We ran r²SCAN on δ-Ni₂Al₃ (space group P3̄m1, trigonal) and found that its density is 4.87 g cm⁻³, its decomposition energy ΔE_d (compound minus competing phases) is -25 meV atom⁻¹, its cohesive energy is 4.66 eV atom⁻¹ and its DOS at the Fermi level is 0.23 per eV per atom. As measured, it has a density of 4.787 g/cm³ (X-ray). We ran GGA-PBEsol on the (010) surface of Co2GeAs (space group P21/c) (no spin) and found that its surface energy is 1.85 J m-2.